DFT results

hybrid DFT (HSE06) gives the point defect Sr$_{\mathrm{Zr}}$ in ordered Hf$_{0.5}$Zr$_{0.5}$O$_{2}$ (P2$_{1}$) (atomically ordered alloy) (remark: the carriers may be the host's own; a charge may not be stable) a highest stable charge of 2 e.

hybrid DFT (HSE06) gives the point defect Re$_{\mathrm{Al}}$ in ordered Ga$_{0.5}$Al$_{0.5}$Sb (P$\bar{4}$m2) (atomically ordered alloy) a highest stable charge of 1 e and a lowest stable charge of 0.00 e.

DD-RSH-CAM predicts that the point defect W$_{\mathrm{i}}$ in ordered Ga$_{0.25}$Al$_{0.75}$P (P$\bar{4}$3m) (atomically ordered alloy) (remark: a lower state may be missing; a further charge may be stable; a charge may not be stable; this method missed its lab check) has a highest stable charge of 3 e.

DD-RSH-CAM predicts that the point defect Pd$_{\mathrm{B}}$ in Al$_{7}$BN$_{8}$ (Cm) (atomically ordered alloy) (remark: a charge may not be stable) has a highest stable charge of 2 e.

hybrid DFT (HSE06) gives the point defect C$_{\mathrm{i}}$ in ordered In$_{0.25}$Al$_{0.75}$As (P$\bar{4}$3m) (atomically ordered alloy) (remark: a lower state may be missing; this method missed its lab check) a highest stable charge of 1 e.

r²SCAN+rVV10 with HSE06 band edges predicts that the point defect Mo$_{\mathrm{Zn}}$ in ordered Mg$_{0.5}$Zn$_{0.5}$Se (P$\bar{4}$m2) (atomically ordered alloy) has a highest stable charge of 2 e and a lowest stable charge of -1 e.

hybrid DFT (HSE06) gives the point defect Ni$_{\mathrm{Al}}$ in luzonite Ga$_{0.75}$Al$_{0.25}$As (atomically ordered alloy) (remark: this method missed its lab check) a highest stable charge of 0.00 e.

DD-RSH-CAM predicts that the point defect Pd$_{\mathrm{i}}$ in rhombohedral YOF (R$\bar{3}$m) (remark: a further charge may be stable; a lower state may be missing; the carriers may be the host's own; a charge may not be stable; this method missed its lab check) has a highest stable charge of 4 e.

hybrid DFT (HSE06) predicts that Sc on Mo's site in 3R-MoS2 (R3m) (remark: not checked against measurements) has a highest stable charge of 0.00 e.

DD-RSH-CAM predicts that the point defect Ag$_{\mathrm{i}}$ in alpha-GeSe (remark: a lower state may be missing; this method missed its lab check) has a highest stable charge of 1 e and a lowest stable charge of -1 e.

r²SCAN with HSE06 band edges gives vanadium substituting for Ti in tetragonal perovskite PbTiO$_{3}$ (remark: a further charge may be stable; this method missed its lab check) a highest stable charge of 1 e and a lowest stable charge of 0.00 e.

DD-RSH-CAM gives the point defect Gd$_{\mathrm{Al}}$ in rhombohedral perovskite LaAlO$_{3}$ (remark: a charge may not be stable; a further charge may be stable) a highest stable charge of 1 e.

DD-RSH-CAM gives the point defect Li$_{\mathrm{i}}$ in cubic AlP (remark: a lower state may be missing; this method missed its lab check) a highest stable charge of 1 e and a lowest stable charge of 0.00 e.

hybrid DFT (HSE06) predicts that substitutional CO on the S site in freestanding single-layer 1T-HfS$_{2}$ (remark: a charge is only barely stable) has a highest stable charge of 2 e and a lowest stable charge of -2 e.

r²SCAN with HSE06 band edges predicts that the point defect Si$_{\mathrm{Ga}}$ in ordered Ga$_{0.75}$Al$_{0.25}$P (P$\bar{4}$3m) (atomically ordered alloy) (remark: this method missed its lab check) has a highest stable charge of 1 e and a lowest stable charge of 0.00 e.

r²SCAN+rVV10 with HSE06 band edges predicts that the point defect Zr$_{\mathrm{Cd}}$ in ordered Mg$_{0.75}$Cd$_{0.25}$Te (P$\bar{4}$3m) (atomically ordered alloy) (remark: a further charge may be stable) has a highest stable charge of 2 e and a lowest stable charge of 0.00 e.